Simulation summary

Formula & Symmetry & Functional & Bulk elastic modulus [GPa] \\
\hline
Ba₂SrZn₃O₆ & #5 & HSE06 & 93 \\
ZrTi₂MoGe₂ & #99 & PBEsol & 160 \\
Fe₉Al₂Ga & #71 & PET-OMat-S (machine-learned potential) & 123 \\
Ta₄Ru & #87 & PBEsol & 235 \\
BeZn₃Te₂S₂ & #35 & LDA & 71 \\
Mg₄CdGeS₄Te₂ & #8 & PET-MAD-S 1.6 (machine-learned potential) & 56 \\
ZrMoN2 & P31m & PBEsol & 283 \\
SrInSn₄ & #71 & PET-OMAD-S (machine-learned potential) & 39 \\
K₂NbBr₂I₄ & #12 & PET-OMAD-S (machine-learned potential) & 13 \\
NaAgPbSe₂ & #13 & SevenNet-l3i5 (machine-learned potential) & 19 \\
Bi₆O₈S & #148 & PBEsol & 33 \\
SrPb₂Te₃ & #71 & r²SCAN & 39 \\
Ba2Mg2ScBi4 & C2/m & MACE-MPA-0 (machine-learned potential) & 35 \\
MgPb₄S₄Se & #12 & PBEsol & 54 \\
Y₂ZnGe & #12 & PET-OMat-S (machine-learned potential) & 66 \\
YNi4Ga2Al & R-3m & SevenNet-l3i5 (machine-learned potential) & 127 \\
HfTa₄Ti₃Si₄ & #38 & PBEsol & 186 \\
Ga₄Al₃N₇ & #8 & PBEsol & 194 \\
MgCd₃Sc₆Ag₂ & #107 & MACE-MPA-0 (machine-learned potential) & 63 \\
ZnMoO4 & C2/c & MACE-MPA-0 (machine-learned potential) & 76 \\
Zr₃PtPd₂Zn₃ & #189 & PET-OMat-S (machine-learned potential) & 127 \\
BaNi₃ & #166 & SevenNet-l3i5 (machine-learned potential) & 100 \\
CsLiTeCl6 & P312 & SevenNet-0 (machine-learned potential) & 15 \\
Ta3Mo3CN5 & P2 & r²SCAN & 360 \\